tetragonal Al2 Mg1 Se4 [P-42m]; TM; conduction-band effective mass 0.23 m_e
tetragonal Ag1 Au1 Cu1 S2 [P4/mmm], 1/1 superlattice; GGA-PBEsol; density of electronic states g(E) within roughly 0.4 eV on either side of the Fermi level 0.213 states/eV per atom
monoclinic Ba2 Mg1 S2 Se2 Sr1 [Pm], 3/3 superlattice; HSE; directionally averaged hole effective mass (harmonic mean) 0.645 m_e
monoclinic Ge1 Na4 O6 Si1 [Cm], 2/2 superlattice; HSE; average nearest-neighbor distance around Ge (CN = 4) 1.756 Å; average nearest-neighbor distance around Si (CN = 4) 1.643 Å
tetragonal Ba6 Ge1 O2 Sn1 [P4/mmm], 1/1 superlattice; SevenNet-l3i5 (machine-learned potential); heat of formation -1.36 eV per atom
orthorhombic Bi1 Ru2 Sb1 [Pmc21], 1/1 superlattice; GGA-PBEsol; density of electronic states g(E) within roughly 0.4 eV on either side of the Fermi level 0.928 states/eV per atom
BaSrRuNbO6 [F-43m], 1 + 1 superlattice; r²SCAN; heat of formation -2.73 eV per atom
Ta4CoNi [Cmme], 1 + 1 superlattice; r²SCAN; reflectivity at 589 nm 57.95 %; real part of the complex refractive index at 193 nm 1.730
cubic In1 Ni4 Sb1 [F-43m]; WC; calculated energy band gap 0.00 eV
tetragonal Cs1 Fr1 H2 Pt1 [I4mm], 1/1 superlattice; GGA-PBEsol; heat of formation -0.27 eV per atom
tetragonal Ag2 Cd2 Cs1 Rb1 Se4 [P-4m2], 2/2 superlattice; r²SCAN; directionally averaged hole effective mass (harmonic mean) 0.854 m_e
tetragonal Al1 C2 Mg1 Y6 [P4/mmm], 2/2 superlattice; r²SCAN; mean atomic volume 24.1 A^3/atom
monoclinic Bi1 O4 Y1 [C2/c]; GGA-PBEsol; directionally averaged hole effective mass (harmonic mean) 2.779 m_e; G_Hill 59.06 GPa; Hill-averaged Young's modulus 154.8 GPa; highest phonon frequency at q = 0 for the cell used in the calculation 615.3 cm^-1; ν_VRH 0.310; v_L (polycrystal) 5.292 km s⁻¹
Cd3MgSe2S2 [R3m], 4 + 4 superlattice; PET-MAD-S 1.6 (machine-learned potential); heat of formation -0.98 eV per atom
CaMgPb2P4 [I-4], 3 + 3 superlattice; HSE; mean atomic volume 28.5 A^3/atom
At2 Pb1, isolated sheet, parallel-stacked bilayer, At on top of Pb; LDA; electron affinity 4.27 eV